Simulation summary

GGA-PBEsol predicts that CuAg3Hg2Si2Se4Te4 (space group C2) has an E_f of -0.14 eV per atom.